Simulation summary

crystal	symmetry	functional	m<sub>h</sub>* along a [m_e]	hole eff. mass (c direction) [m_e]	hole mass along the b-axis [m_e]
TaIBr<sub>3</sub>	Immm	r²SCAN+rVV10	3.0	14	38